Simulation summary

We ran B3LYP-D4/C-PCM with no outer waters on [Pb(H3SiO4)(OH)(H2O)2] dissolved in water (seesaw, singlet, ligand bound by 1 O, protonated at O ×3; ligand, in any protonation state: silicate) and found that its bond length from Pb to the ligand's O is 2.298 Å, its bond length from Pb to hydroxide is 2.289 Å, its shortest bond length from Pb to water is 2.671 Å and its longest bond length from Pb to water is 2.677 Å.